First-principles data

Q: What does DFT (r2SCAN) give for neutral Teᵢ in magnesium cadmium mercury telluride Mg₂CdHgTe₄ (I4̄) (32-atom simulation cell, with respect to the elemental phases)?
A: The defect formation energy is 1.73 eV.

Task: estimate the SOGGA result for neutral Al_As (site 1 of 3) in GaAl₆P₄As₃ (R3m) (42-atom simulation cell, with respect to the elemental phases) (remark: doubtful: it includes the strain energy of another functional's geometry).
Answer: defect formation energy 3.68 eV

Task: estimate the MS-PBEl result for a neutral Al vacancy (next to 5 Ag and 7 Al) in Ag3Al5 (P2/m) (32-atom cell, Ag-rich) (remark: doubtful: it includes the strain energy of another functional's geometry).
Answer: defect formation energy 0.80 eV

Task: estimate the DFT (PBEsol) result for neutral V_Cu in intermetallic TiNi₄Cu (F4̄3m) (24-atom simulation cell, with respect to the elemental phases).
Answer: defect formation energy 2.08 eV

Q: What does hybrid DFT (HSE06) give for neutral V_N (next to 2 Ge and 1 Si) in SnGe₄SiN₈ (I4̄) (28-atom simulation cell, with respect to the elemental phases)?
A: The defect formation energy is 3.48 eV.

Task: estimate the optB88-vdW result for neutral V_Se (site 1 of 2) in scandium monoselenide (ScSe) (P6₃/mmc) (32-atom host supercell, Sc-rich regime) (remark: doubtful: it includes the strain energy of another functional's geometry).
Answer: defect formation energy 0.73 eV

Task: estimate the DFT (r2SCAN) result for neutral V_Ti in strontium tantalum titanium oxide Sr₄TaTi₃O₁₂ (Im3̄m) (40-atom simulation cell, with respect to the elemental phases).
Answer: defect formation energy 11.11 eV

Task: estimate the DFT-LDA result for neutral Ti_Zr in ordered Zr₀.₅Ti₀.₅Se₂ (C2/m) (36-atom simulation cell, with respect to the elemental phases) (remark: doubtful: it includes the strain energy of another functional's geometry).
Answer: defect formation energy 0.85 eV